First-principles data

We ran rSCAN on an In_Mo center in a sheet of tungsten molybdenum sulfide (WMoS₄) (doped with 25% indium, biaxially strained in-plane by +1%) and found that its E_vac − E_CBM is 5.6 eV.

We ran r2SCAN meta-GGA on the (112̄0) face of GaAlNAs (R3m) (slab thickness = 5.4 Å) and found that its average nearest-neighbor distance ⟨d_NN⟩ is 1.999 Å, its separation of the film's two opposite outermost atomic planes is 4.525 Å and its smallest interatomic separation is 1.798 Å.

When the (100) face of yttrium scandium nitride (YSc₄N₅) (C2/m) (slab thickness = 18.8 Å) is calculated with HSE06 hybrid DFT, the IP is 4.3 eV.

We ran r2SCAN meta-GGA on a Vac_Si⁰ center (site 2 of 2) in Si₂GeN₄ (P2₁/m) (42-atom supercell) and found that its total magnetic moment per cell is 4 μB and its largest single-site spin moment (m_max) is 0.681 μB.